Calculated properties

Ti6Al2C [P-62m, no. 189] by DFT-PBEsol → volume 14.7 A^3/atom
LiSnAs [R-3m] by mBEEF → volume 21.8 A^3/atom